First-principles data

Crystal  Space group  Method  Average volume per atom [A^3/atom]
TbHfTaN4  Pbca  DFT-r2SCAN  12.3